DFT results

## Au-Cd-In compound Au9CdIn2 (P-3m1, #164)
PBEsol+SOC results
density of states within about 0.4 eV of the Fermi level: 0.330 states/eV per atom

## Cu2AgAsTe4 (I-42m, #121)
r²SCAN+D3(BJ) results
formation energy: -0.01 eV/atom

## Zr-Ag-Ni compound ZrAgNi4 (F-43m, #216)
r2SCAN results
formation energy: -0.32 eV/atom

## SnGe12Si3 (P3m1), -1.5% biaxial strain in the (0001) plane
PET-MAD-S 1.6 (machine-learned potential) results
energy relative to the unstrained cell: 4.905 meV/atom
mean in-plane stress, positive in tension: -2.330 GPa